crystal  case  method  remark  result
gas-phase reaction ZrBr(OMe)3 → Zr(OMe)3 + Br  -  a collision-limit estimate on PBE0-D3(BJ)  not checked against measurements  maximum possible log10 k∞ at 200 °C, k∞ in s⁻¹ -30.0; maximum possible log10 k∞ at 300 °C, k∞ in s⁻¹ -21.6; maximum possible log10 k∞ at 400 °C, k∞ in s⁻¹ -15.7
monoclinic (P21/c) Hf0.5Zr0.5O2 with Nb on 6.25% of the cation sites and N on 3.12% of the anion sites  stress-free, one quasi-random Hf15Zr15Nb2O62N2 cell  PBEsol  -  orientationally averaged static dielectric constant, clamped cell 20.1; smallest principal component of the clamped static dielectric tensor 16.5; intermediate principal static dielectric constant (strain-clamped) 21.1; highest principal component of the static clamped-strain permittivity 22.9
a-Ta2O5 (4.7 OH/nm²)  reaction O-H* + MoCl5 → O-MoCl4* + HCl at a full inhibitor layer of ethanol (bound by EtOH + OH* → C2H5O* + H2O; 4.7 per nm²), less one molecule per cell,, 1.27 nm² supercell, gas pressure 10 Pa  transition-state theory on r²SCAN+rVV10  not checked against measurements; a surface atom is drawn up, over an unknown barrier; from a constrained structure, not a true saddle; one patch of a glass that a learned potential made; the slab has a lower form; the top may be a constrained point on the way into the layer; with estimated vibrations  log10 of the first-order pre-exponential factor for reaction of the adsorbed species in s⁻¹ at 400 °C 13.2; log10 of the rate constant from the adsorbed state in s⁻¹ at 400 °C 5.2
amorphous In-Ga-Zn oxide (In:Ga:Zn = 4:2:3)  O atom (bonded to 1 In, 2 Ga and 1 Zn; 3.39 Å from the defect) at an O vacancy holding one H (charge -1; as H on metal; the missing O was bonded to 2 In and 1 Ga; nearest metals In at 1.9 Å, In at 2.1 Å, Ga at 2.9 Å, In at 3.1 Å and Ga at 3.2 Å)  r2SCAN  such values missed their lab check; a learned potential made the glass; it may ionize in a larger cell; metals trap two of the electrons, and in HSE06 such forms are almost never as stable as charge +1; includes a lasting rearrangement of the glass  electric quadrupole coupling constant C_Q of the O-17 nucleus 1.82 MHz; electric-field-gradient (EFG) asymmetry η 0.77